ordered Cs0.2Rb0.8F (C2/m), (100) surface, 11.6 Å film | DFT-HSE06 | calculated band gap: 5.42 eV
SrScCuSSe2 (Cmcm), (110) surface, 11.2 Å film | DFT-PBEsol | calculated band gap: 1.01 eV